Calculated properties

rhombohedral Sc8C4N in #166, dilute-limit Pt incorporation by r2SCAN (remark: it replaces N) => enthalpy of dissolution per solute atom at saturation 0.98 eV, misfit volume ΔV 22.5 Å³ per solute atom
hexagonal Sn6Mn6Sc in #191, dilute-limit Cu incorporation by r2SCAN (remark: it replaces Mn) => enthalpy of dissolution per solute atom at saturation 0.68 eV, misfit volume ΔV -1.3 Å³ per solute atom
cubic Al12Mn in #204, dilute-limit Fe incorporation by r2SCAN (remark: it replaces Mn) => enthalpy of dissolution per solute atom at saturation 0.18 eV, misfit volume ΔV -2.9 Å³ per solute atom, magnetic moment of the solute atom 1.7 μB
AlB2-type TaB2 in #191, dilute O substitutional on B by r2SCAN => enthalpy of dissolution per solute atom at saturation 5.88 eV, misfit volume ΔV 4.2 Å³ per solute atom, strongest solute–vacancy binding energy among neighboring sites 2.03 eV
tetragonal AgHf2 in #139, dilute-limit Al incorporation by r2SCAN (remark: it replaces Ag) => enthalpy of dissolution per solute atom at saturation 0.40 eV, misfit volume ΔV 0.4 Å³ per solute atom
monoclinic Ru2Y5 in #15, dilute-limit Zn incorporation by r2SCAN (remark: it replaces Ru) => enthalpy of dissolution per solute atom at saturation 0.36 eV, misfit volume ΔV 6.3 Å³ per solute atom
α-WSi2, dilute-limit Mo incorporation by r2SCAN (remark: it replaces W) => enthalpy of dissolution per solute atom at saturation 0.00 eV, misfit volume ΔV 0.0 Å³ per solute atom
L12 Al3Ti, dilute-limit Mn incorporation by r2SCAN (remark: it replaces Al) => enthalpy of dissolution per solute atom at saturation -0.26 eV, misfit volume ΔV -2.7 Å³ per solute atom, magnetic moment of the solute atom 3.0 μB
V3Ni in Pm-3n, dilute Mg solute by r2SCAN (remark: it replaces V) => enthalpy of dissolution per solute atom at saturation 1.28 eV, misfit volume ΔV 3.2 Å³ per solute atom
η-Sn4Au in #68, dilute-limit Mn incorporation by r2SCAN (remark: it replaces Sn) => enthalpy of dissolution per solute atom at saturation 0.53 eV, misfit volume ΔV -9.8 Å³ per solute atom, magnetic moment of the solute atom 4.3 μB
tetragonal Ag2CaGe2 in #139, dilute-limit La incorporation by r2SCAN (remark: it replaces Ca) => enthalpy of dissolution per solute atom at saturation -0.10 eV, misfit volume ΔV 3.6 Å³ per solute atom
tetragonal Sn2GaNb5 in #140, dilute-limit Ru incorporation by r2SCAN (remark: it replaces Nb) => enthalpy of dissolution per solute atom at saturation 0.78 eV, misfit volume ΔV -4.9 Å³ per solute atom